DFT-r2SCAN predicts that barium copper oxide (BaCuO₄) (P1̄, triclinic) (remark: doubtful) has a hole mass (harmonic mean over directions) of 2.775 m_e.
DFT (LDA) gives In3AlN3P (Cm) a formation energy of -0.41 eV per atom.